Crystal; Symmetry; Case; Method; Remark; Result
Si₅C₃; P3m1; C_{Si}× center (site 5 of 5), 32-atom supercell, Si-rich conditions; rMS-RPBEl; doubtful: it includes the strain energy of another functional's geometry; formation energy 3.26 eV
Au₉Ga₂Bi; P6/mmm; Si_{Ga} center, on 1 of 6 sublattice sites; PET-OMAD-S (machine-learned potential); -; substitution energy 0.49 eV
Ta₇Rh₆(10-11) surface; R-3m; 13.3-Å-thick slab; HSE06; -; calculated band gap 0.00 eV
cubic barium metastannate; -; Li_{Sn} center, on 1 of 8 sublattice sites; PBEsol; doubtful: the moment doesn't fit the electron count, so bands are partly filled on this k-mesh; "net spin moment of the cell 2.807 μB; largest spin moment on one atom 0.255 μB"
YCu₄Ga₈; C2/m; Au_{Cu} center, on 1 of 8 sublattice sites; HSE06; -; density of states within about 0.4 eV of the Fermi level 0.243 states/eV per atom
CaMn₂Bi₂; P2₁/m; -; optB88-vdW; not the ground state; magnetic moment 1.52 μB per atom
Fr₂SnI₄(100) surface; I4/mmm; 12.3-Å-thick slab; HSE12s; -; electron affinity 3.21 eV
Mo3MnAl2C2; P3m1; (11-20) surface, 7.4 Å film; PBEsol; -; magnetic moment 0.28 μB per atom
LaIr₂Ga₂; I4/mmm; v_{Ga}× center, pure-element reservoirs, 25-atom supercell; HSE06; doubtful: it includes the strain energy of another functional's geometry; formation energy 3.30 eV
Ta₅Se₂; -; two-dimensional crystal; r2SCAN; -; work function 3.87 eV
Ba2BiTaO6; R-3; W substituting for Ta, 1 in 4; LDA; doubtful: it includes the strain energy of another functional's geometry; substitution energy 3.65 eV
L12 Fe₃Ga; -; Sc_{Ga} center, on 1 of 8 sublattice sites; PBEsol; -; "density of states within about 0.4 eV of the Fermi level 0.754 states/eV per atom; spin polarisation near the Fermi level -26.69 %; net spin moment of the cell 54.3 μB; largest spin moment on one atom 2.333 μB"
AcRhH₆; R-3m; Ti_{Rh} center, on 1 of 4 sublattice sites; DD-r2SCANH; doubtful; calculated widest gap near the Fermi level 2.140 eV
PbSnSTe(010) surface; P2₁/m; 8.6-Å-thick slab; LDA; doubtful: it includes the strain energy of another functional's geometry; surface energy 0.34 J/m²
CoCrO4; Cmcm; (110) surface, 13.4 Å film; HSE12s; -; magnetic moment 0.61 μB per atom
beta-plumbic oxide(001) surface; P4₂/mnm; 8.5-Å-thick slab; HSE06; -; ionization energy 7.63 eV
TaNi₉Sb₂; P4/mmm; v_{Ni}× center (site 3 of 4), pure-element reservoirs, 48-atom supercell; N12; doubtful: it includes the strain energy of another functional's geometry; formation energy 1.04 eV
Tl₂ZrBr₆; -; (001) slab, thickness t ≈ 12 Å (ordered-cell indices), Cl substitution at the outermost Br sites; GW (G0W0@PBE); -; calculated band gap 4.72 eV
MgGa₂GeO₆; C2/c; -; GAM; doubtful: it includes the strain energy of another functional's geometry; formation energy -1.71 eV per atom
BeCdSn₂As₄; I-4; -; PBEsol; -; "elastic constant C44 40.90 GPa; Poisson's ratio (Hill average) 0.279; longitudinal speed of sound in a polycrystal 4.298 km/s; transverse speed of sound in a polycrystal 2.378 km/s; elastic Debye temperature 270.7 K"
Ti₂Co₆B; Fm-3m; -; r2SCAN+rVV10; doubtful; "density of states within about 0.4 eV of the Fermi level 0.364 states/eV per atom; spin polarisation near the Fermi level -49.41 %; largest spin moment on one atom 0.790 μB"
RuIr₈; I4/mmm; -; HSE06; -; density of states within about 0.2 eV of the Fermi level 0.619 states/eV per atom
Mg₄Rh₈Al₃Si; Pm-3m; -; MACE-MPA-0 (machine-learned potential); -; volume 14.1 Å³ per atom
FeSi2; P4/mmm; In substituting for Si, 1 in 16; r2SCAN; -; substitution energy 1.45 eV